DFT results

## Bi2K (C2/m, #12)
r2SCAN+rVV10 results
calculated bandgap energy: 0.0 eV
experiment: Bi2K (Fd-3m): band gap = 0 eV (a metal, no gap)

## O4SSr2W (Pbcm, #57)
r²SCAN results
calculated bandgap energy: 1.4 eV

## Ge4K3Li (Pnma, #62), start: r²SCAN
GW (G0W0 from r2SCAN) results
calculated bandgap energy: 2.1 eV

## B6H24LaSc (Fm-3, #202)
r2SCANh results
calculated bandgap energy: 5.3 eV

## VTe (P4/nmm)
HSE results
calculated bandgap energy: 0.4 eV

## Br2Ca2S (R-3m, #166)
HSE results
calculated bandgap energy: 4.6 eV

## Mn2B5 (P63/mmc)
r²SCAN results
calculated bandgap energy: 0.0 eV

## N4Si2Ti (P6_3mc, #186)
r²SCAN results
calculated bandgap energy: 0.9 eV

## brucite-type manganese dihydroxide
r2SCAN+U results
calculated bandgap energy: 2.4 eV

## KCN (C2)
an optimally tuned hybrid results
calculated bandgap energy: 5.8 eV

## O5Sc2Tc (C2/c, #15)
r²SCAN results
calculated bandgap energy: 1.7 eV

## calcium metaplumbate (R3c, #161)
r2SCAN+rVV10 results
calculated bandgap energy: 1.4 eV